Calculated properties

1. Ta4Pd5Pt (space group Cmmm): DFT (r2SCAN) formation energy -0.4 eV/atom
2. ordered Ga0.25Al0.75As0.25Sb0.75 (space group Amm2): hybrid DFT (HSE06) calculated band gap 0.5 eV
3. NaLa2TlTe4 (space group P2/m): AM05 (remark: without LO-TO splitting) highest zone-center phonon frequency 145 cm-1
4. Hf4FeNi (space group P4/mmm): HSE12 density of states within about 0.2 eV of the Fermi level 0.675 states/eV per atom
5. Ag2CdI4 (space group I-42m), under biaxial strain of +2.4% in the (100) plane, other dimensions fixed: DFT (r2SCAN) lowest optical phonon at the zone centre (negative if imaginary) 27.86 cm⁻¹, mean electronic relative permittivity 4.147, long-wavelength refractive index (mean over directions) 2.036
6. VAuAl (space group P63/mmc): hybrid DFT (HSE06) (remark: not the ground state) calculated band gap 0.0 eV
7. MoNi2Al (space group P4/mmm), [110]–[001] shear strain: +1.5%: SCAN density of states within about 0.2 eV of the Fermi level 0.765 states/eV per atom, mean Fermi velocity 3.701 10⁵ m/s
8. CaRh2O6 (space group P-31m): DFT (r2SCAN) (remark: doubtful) volume 13 Å³/atom